Calculations on CrVO$_4$-III with PBEsol yield a magnetic moment of 0.50 μB/atom.
With PBEsol, we obtain for a 2D sheet of Pt4 S1 Se3 Te4 a hole mass (harmonic mean over directions) of 1.039 m_e.
With PBEsol, we obtain for the (010) Ge1 Si1 Ti1 surface [C2/c] (thickness t = 16.7 Å) a work function of 4.59 eV.
With PBEsol, we obtain for Al3 As3 In1 P1 [Cm] a mean distance from P to its 4 nearest neighbours of 2.425 Å and a mean distance from As to its 4 nearest neighbours of 2.496 Å.
Experimentally, BN (P63mc) has a = 2.55, c = 4.213 Å (w-BN, 298 K, X-ray structural analysis) and a density of 3.48 g/cm³ (wurtzite, 300 K). Calculations on w-BN [P6$_3$mc] with r2SCAN yield a lattice constant a of 2.544 Å, a lattice constant c of 4.208 Å, a density of 3.495 g/cm³, a mean distance to the nearest neighbour of 1.561 Å and a mean distance from B to its 4 nearest neighbours of 1.565 Å.
Calculations on Al$_{Ge}$ in Ge1 Mn1 Ni1 [P6$_3$/mmc] (-2% biaxial strain in the (0001) plane (indexed on the ordered cell), 16.7% Al doping) with PBE yield a density of states within about 0.4 eV of the Fermi level of 0.668 states/eV per atom, a spin polarisation near the Fermi level of -20.27 %, a net spin moment of the cell of 16.69 μB and a largest spin moment on one atom of 2.733 μB.
With PBEsol, we obtain for ordered In$_{0.5}$Ga$_{0.5}$Se [P4/mmm] a volume of 22.4 Å³/atom.
With LAK, we obtain for the (100) ordered AlAs$_{0.4}$Sb$_{0.6}$ surface [I$\bar{4}$m2] (thickness t = 4.2 Å) (remark: doubtful: it includes the strain energy of another functional's geometry) a surface energy of 0.58 J/m2.
With LDA, we obtain for the (001) surface of orthorhombic Ag2SO4 [Fddd] (12.3 Å film) an electron affinity of 5.19 eV.
With r2SCAN, we obtain for Ba$_{Cs}$ in Cs1 Hg2 [Fd$\bar{3}$m] (1 in every 8 substituted) a lattice constant a of 9.463 Å, a mean distance from the doped site to its 16 nearest neighbours of 3.873 Å and a change in volume per atom of -2.153 %.
With r2SCAN, we obtain for Au1 Cu1 Sn1 [I4/mmm] a density of states within about 0.4 eV of the Fermi level of 0.275 states/eV per atom.
Calculations on ordered HfGa$_{0.5}$Al$_{0.5}$ [Cmmm] with PBE yield a lattice constant a of 6.035 Å, a lattice constant b of 8.235 Å, a lattice constant c of 3.017 Å, a density of 10.05 g/cm³, a mean distance to the nearest neighbour of 2.965 Å and a mean distance from Hf to its 12 nearest neighbours of 2.982 Å.